DFT results

Crystal	Space group	System	Method	Remark	Result
3C-SiC	F-43m	W on Si's site, net spin 0 μB at charge +2 and 1 μB at charge +1	DD-r2SCAN	from an extrapolated curve; such barriers missed their lab check, and real ones can be far lower	classical activation energy for electron capture at charge +2, from the CC diagram 0.92 eV
monoclinic HfO2	P21/c	Ca on Hf's site next to interstitial F, net spin 1 μB at charge -2 and 0 μB at charge -3, in a metastable form at charge -3	hybrid DFT (HSE06)	one charge is never the lowest (negative U); such barriers missed their lab check, and real ones can be far lower	classical activation energy for electron capture at charge -2, from the CC diagram 0.29 eV; activation barrier for capture of an electron at charge -2, Marcus model 0.44 eV
bixbyite In2O3	Ia-3	Ti on In's site next to a vacancy of In, on the In site with 6 O neighbours at a mean 2.18 Å and the In site with 6 O neighbours at a mean 2.19 Å, net spin 2 μB at charge +2 and 1 μB at charge +1	DFT (r2SCAN)	the same atoms are lower as another defect; one charge would lose its carrier to a band; from an extrapolated curve; such barriers missed their lab check, and real ones can be far lower	classical activation energy for electron capture at charge +2, from the CC diagram 0.33 eV; activation barrier for capture of an electron at charge +2, Marcus model 0.60 eV
β-Ga2O3	C2/m	Co on Ga's site, on the Ga site with 6 O neighbours at a mean 2.00 Å, net spin 1 μB at charge +1 and 0 μB at charge 0	HISS	the spin is unsure; the host also self-traps holes; such barriers missed their lab check, and real ones can be far lower	classical activation energy for hole capture at charge 0, from the CC diagram 0.06 eV; Marcus hole-capture barrier, q = 0 0.05 eV
rutile TiO$_2$	#136	substitutional palladium impurity at the titanium site (Pd$_{\mathrm{Ti}}$), total magnetization (μB): 1 for q = -1, 2 for q = -2	HISS	depends on the cell's size; from an extrapolated curve; such barriers missed their lab check, and real ones can be far lower	classical activation energy for electron capture at charge -1, from the CC diagram 0.03 eV
sapphire (Al$_2$O$_3$)	-	tungsten in an interstitial position (W$_{\mathrm{i}}$), total magnetization (μB): 1 for q = +1, 0 for q = 0	DFT (r2SCAN)	the carrier changes its orbital on the way; such barriers missed their lab check, and real ones can be far lower	classical activation energy for electron capture at charge +1, from the CC diagram 0.10 eV; activation barrier for capture of an electron at charge +1, Marcus model 0.09 eV
c-Si	-	chromium–zinc complex (Cr$_{\mathrm{i}}$–Zn$_{\mathrm{Si}}$), total magnetization (μB): 4 for q = 0, 5 for q = -1	DFT (r2SCAN)	from an extrapolated curve; such barriers missed their lab check, and real ones can be far lower	classical activation energy for hole capture at charge -1, from the CC diagram 1.51 eV
wurtzite AlN	P63mc	Ga on Al's site next to a vacancy of N, net spin 0 μB at charge -1 and 1 μB at charge -2, in a metastable form at charge -1	DD-r2SCAN	a lower electronic state was found; such barriers missed their lab check, and real ones can be far lower	classical activation energy for electron capture at charge -1, from the CC diagram 0.00 eV; activation barrier for capture of an electron at charge -1, Marcus model 0.00 eV